Simulation summary

Within r2SCAN+U, Li3Ni5O8 in R-3m (remark: the magnetic order is undecided) is found to have a largest local moment of 1.68 μB, a volume magnetization μ_0M of 0.25 T, a magnitude of the spin polarisation of the Fermi-level density of states of 100 % and an energy gain of the FM state over the most stable alternative spin configuration of -8 meV per magnetic atom.

KXeTeF7 in Cmcm was studied in DFT-r2SCAN, where its formation enthalpy equals -2.1 eV per atom.

Within DFT-r2SCAN, Rh2Mn2B in I4/mcm (no spin) is found to have an atomic volume of 12 Å³/atom.

CdAu2HfO4 in P2/m was studied in HSE06+D3, where its net spin moment equals 0.0 μB per atom.

ZnY2K2O5 in P3m1 was studied in DFT-HSE06, where its net spin moment equals 0.0 μB per atom.

AuPdLa in Pnma was studied in DFT-r2SCAN, where its atomic volume equals 23 Å³/atom.

rock-salt ZrN in Fm-3m was studied in derived from r2SCAN and from the RPA on formation and cohesion (on PBE's orbitals), where its shift in formation energy E_f due to the RPA correction equals 0.10 eV per atom.

V2TiLi2O5 in C2/m was studied in DFT-r2SCAN, where its atomic volume equals 9 Å³/atom.

Co4Zr3Sc in Im-3m was studied in DFT-r2SCAN, where its density ρ equals 7.06 g/cm³, its ΔE vs. competing phases equals -1 meV per atom, its cohesive energy E_c equals 5.34 eV per atom and its density of states at the Fermi level equals 0.48 per eV per atom.

Within r2SCAN+U, V2O3F in Pc is found to have an atomic volume of 10 Å³/atom.

ScCuP2Se6 in P31c was studied in DFT-r2SCAN, where its atomic volume equals 25 Å³/atom.

Co2CsSe2 in I4/mmm was studied in r2SCAN+rVV10, where its density ρ equals 5.97 g/cm³, its ΔE vs. competing phases equals 58 meV per atom, its cohesive energy E_c equals 3.85 eV per atom and its density of states at the Fermi level equals 0.50 per eV per atom.

CoFe3ZrP2 in R3m was studied in DFT-r2SCAN, where its formation enthalpy equals -0.6 eV per atom.

Al2C3N6 in C2/m was studied in DFT-r2SCAN, where its atomic volume equals 11 Å³/atom.

Within r2SCAN+U+rVV10, KNiCl3 in P63cm is found to have a largest local moment of 1.67 μB, a volume magnetization μ_0M of 0.00 T and an energy gain of the FM state over the most stable alternative spin configuration of -6 meV per magnetic atom.

Ta2TeSe3 in P63mc was studied in optB86b-vdW, where its net spin moment equals 0.0 μB per atom.